Computed values

The (11-20) surface plane of B4PAs2Sb in R3m, No. 160 (5.1 Å thin film) was studied in HSE06 (remark: doubtful: it includes the strain energy of another functional's geometry), where its surface energy equals 1.5 J/m2. The (010) surface plane of BaAg2Te2 in Pnma, No. 62 (4.6 Å thin film) was studied in HSE06 (remark: doubtful: it includes the strain energy of another functional's geometry), where its surface energy equals 0.3 J/m2. Within HSE06, the (110) surface of Ti2NbSb in P4/mmm (7.3 Å film) (remark: doubtful: it includes the strain energy of another functional's geometry) is found to have a surface energy of 1.6 J/m2. Within r2SCAN, the (010) surface plane of ordered W0.5Mo0.5 in Amm2, No. 38 (8.9 Å thin film) is found to have a surface energy of 3.3 J/m2. The (001) surface plane of SnS in P4/nmm, No. 129 (11.5 Å thin film) was studied in HSE06 (remark: doubtful: it includes the strain energy of another functional's geometry), where its surface energy equals -0.1 J/m2. Within PET-OMat-S (machine-learned potential), the (110) surface plane of ZrRhAs in F-43m, No. 216 (6.4 Å thin film) is found to have a surface energy of 1.6 J/m2. The (11-20) surface plane of Li2Ba2SbBi in P-6m2, No. 187 (9.8 Å thin film) was studied in LDA (remark: doubtful: it includes the strain energy of another functional's geometry), where its surface energy equals 0.7 J/m2. Within HSE12, the (010) surface plane of Au8Ag3Al2 in Cmmm, No. 65 (22.4 Å thin film) (remark: doubtful: it includes the strain energy of another functional's geometry) is found to have a surface energy of 1.1 J/m2. The (010) surface of Li2TeS3 in P21/c (5.7 Å film) was studied in PBEsol, where its surface energy equals 0.5 J/m2. The (0001) surface of TiMo2 in P-3m1 (8.3 Å film) was studied in HSE03 (remark: doubtful: it includes the strain energy of another functional's geometry), where its surface energy equals 3.6 J/m2. Within vdW-DF3-opt2, the (100) surface plane of AuCu in I41/amd, No. 141 (11.3 Å thin film) (remark: doubtful: it includes the strain energy of another functional's geometry) is found to have a surface energy of 1.5 J/m2. The (110) surface plane of Y4RuCu3 in P4/mmm, No. 123 (7.2 Å thin film) was studied in BEEF-vdW (remark: doubtful: it includes the strain energy of another functional's geometry), where its surface energy equals 1.2 J/m2. The (110) surface of Co2Pt3Cu in P4/mmm (7.6 Å film) was studied in PBEsol, where its surface energy equals 2.4 J/m2. The (100) surface of Sc2ZrAl5 in I4/mmm (10.2 Å film) was studied in optB88-vdW (remark: doubtful: it includes the strain energy of another functional's geometry), where its surface energy equals 1.4 J/m2. Within PBEsol, the (11-20) surface plane of TiHf2NbC4 in R3m, No. 160 (6.4 Å thin film) is found to have a surface energy of 3.7 J/m2. Within r2SCAN+D3(BJ), the (010) surface plane of BaZn2Sb2 in Pnma, No. 62 (9.0 Å thin film) is found to have a surface energy of 0.7 J/m2. Within PET-MAD-S 1.6 (machine-learned potential), the (10-10) surface plane of PdAu3Cu2In3 in P-62m, No. 189 (19.8 Å thin film) is found to have a surface energy of 1.0 J/m2. Within EAM (force field), the (110) surface plane of Ag4CuAl3 in P2/m, No. 10 (12.3 Å thin film) is found to have a surface energy of 1.1 J/m2. Within HSE06, the (10-10) surface of Ca3ZnAl3Sn2 in P-62m (18.8 Å film) (remark: doubtful: it includes the strain energy of another functional's geometry) is found to have a surface energy of 0.8 J/m2. Within HISS, the (10-10) surface plane of CaAg2Ga in R-3m, No. 166 (6.5 Å thin film) (remark: doubtful: it includes the strain energy of another functional's geometry) is found to have a surface energy of 0.8 J/m2. Within HSE06, the (010) surface plane of alpha-PbO2 in Pbcn, No. 60 (8.9 Å thin film) (remark: doubtful: it includes the strain energy of another functional's geometry) is found to have a surface energy of 0.9 J/m2. The (010) surface plane of AuAg5Zn6 in Cmmm, No. 65 (19.7 Å thin film) was studied in LDA (remark: doubtful: it includes the strain energy of another functional's geometry), where its surface energy equals 1.5 J/m2. Within r2SCAN, the (11-20) surface plane of InCrO2 in R-3m, No. 166 (4.5 Å thin film) is found to have a surface energy of 1.8 J/m2. Within r2SCAN, the (100) surface plane of PtPd5 in C2/m, No. 12 (6.7 Å thin film) is found to have a surface energy of 1.6 J/m2. Within PBEsol, the (001) surface plane of BeP2 in P41212, No. 92 (8.5 Å thin film) is found to have a surface energy of 0.9 J/m2. Within PBEsol, the (110) surface plane of ScMoO4F in C2/m, No. 12 (10.5 Å thin film) is found to have a surface energy of 0.5 J/m2. The (110) surface of In5As2Sb3 in C2/m (7.8 Å film) was studied in PBEsol (remark: doubtful: the cells may differ in a second way, such as a distortion that only some of them made, so their differences needn't come from the stated change), where its surface energy equals 0.4 J/m2. Within PET-MAD-S 1.6 (machine-learned potential), the (11-20) surface of Al3BN2P2 in P3m1 (6.6 Å film) is found to have a surface energy of 0.8 J/m2. Within LDA, the (101) surface of Zr5Ru4Cu in P4/mmm (12.6 Å film) (remark: doubtful: it includes the strain energy of another functional's geometry) is found to have a surface energy of 2.9 J/m2. The (11-20) surface plane of NiCuAl2 in R3m, No. 160 (8.2 Å thin film) was studied in SOGGA (remark: doubtful: it includes the strain energy of another functional's geometry), where its surface energy equals 1.6 J/m2. The (11-20) surface plane of KIrS2 in R-3m, No. 166 (7.4 Å thin film) was studied in MACE-MPA-0 (machine-learned potential), where its surface energy equals 0.7 J/m2. Within PBEsol, the (100) surface plane of LaPt2Ge in Pnma, No. 62 (3.8 Å thin film) is found to have a surface energy of 1.3 J/m2.